Computed values

- tantalum nitride Ta<sub>2</sub>N (P-3m1), randomly distributed substitutional B on N sites, 12.1 per 100 lattice sites, or 36% of the N sites: GGA-PBEsol r.m.s. atomic displacement √⟨u²⟩ relative to the lattice sites 0.03 Å, largest principal strain against the perfect crystal at equal volume (in any cell, uncertain by up to 2 points) 0.8 %